Q: What does SevenNet-l3i5 (machine-learned potential) give for As1 O6 Sb1 Sr1 in P-31m?
A: The formation energy is -1.81 eV per atom.

Q: What does r2SCAN meta-GGA give for Pd5Ag2S in I4mm?
A: The density of states within about 0.2 eV of the Fermi level is 0.356 states/eV per atom, the shear modulus (Hill average) is 30.96 GPa, the Young's modulus (Hill average) is 85.60 GPa, the elastic constant C11 is 137.0 GPa, the elastic constant C12 is 116.7 GPa and the elastic constant C13 is 93.92 GPa.

Task: estimate the vdW-DF-cx result for Mg1 Zn5 in P-62m.
Answer: density of states within about 0.2 eV of the Fermi level 0.287 states/eV per atom

Task: estimate the PET-MAD-S 1.6 (machine-learned potential) result for Ba2 F2 Ir1 Rh1 Sb2 in P-4m2.
Answer: bulk modulus 56 GPa